Computed values

zirconium boride Zr3B4 in Immm; PBEsol; energy of formation: -0.88 eV per atom
indium gold antimonide In5AuSb6 in C222; WC (remark: doubtful: it includes the strain energy of another functional's geometry); energy of formation: 0.03 eV per atom